With HSE06 ΔSCF on r2SCAN+rVV10 geometries, we obtain for a surface Hf atom (bonded to 6 O, and to Cl of the adsorbate; 1.1 Å below the adsorbate-free surface's top heavy atom; one of 2 alike) beside intact adsorbed Si2Cl6 on bare monoclinic HfO2(001) (coverage 0.95 per nm²) (remark: its lab check passed, but had no case like this; the surface is metastable, as it has a lower form; its calibration, in a metal, may not carry over; at best metastable, as a reacted form is lower; less sure for a transition metal in a compound) an E_B(Hf 4f7/2) (adsorbate-free surface E_vac = 0, calibrated to one experimental line) of 22.35 eV.